Calculated properties

r²SCAN and r²SCAN+rVV10 predicts that HgGeS [P3m1] (remark: signs depend on the cell's orientation) has a Pockels coefficient r22 of 3.03 pm/V, a Pockels coefficient r33 of 1.91 pm/V, a Pockels coefficient r51 of 1.66 pm/V and a Pockels coefficient r13 of 0.46 pm/V. DFT (r2SCAN) predicts that lithium calcium silicate [I-42m] (remark: signs depend on the cell's orientation) has a Pockels coefficient r63 of 0.68 pm/V and a Pockels coefficient r41 of 0.28 pm/V. DFT (r2SCAN) gives PdB₂O₄ [I-42d] (remark: signs depend on the cell's orientation) a Pockels coefficient r41 of 0.09 pm/V and a Pockels coefficient r63 of 0.01 pm/V. DFT (r2SCAN) predicts that epsilon-VO(PO4) [Cc] (remark: signs depend on the cell's orientation) has a Pockels coefficient r33 of 10.3 pm/V, a Pockels coefficient r11 of 8.10 pm/V, a Pockels coefficient r51 of 3.33 pm/V, a Pockels coefficient r42 of 2.78 pm/V, a Pockels coefficient r31 of -2.25 pm/V and a Pockels coefficient r62 of 1.40 pm/V.